DFT results

Crystal, Symmetry, Method, Remark, Lowest optical phonon at the zone centre (negative if imaginary) [cm⁻¹]
Sc2AgIn, Fm-3m, AM05, -, 72.06
strontium dioxide (SrO2), Cmcm, PBEsol, -, 100.8
Ba2OsInO6, Fm-3m, HSEsol, not the ground state, 62.00
VWIrAu, Pmmm, HSE06, -, 66.39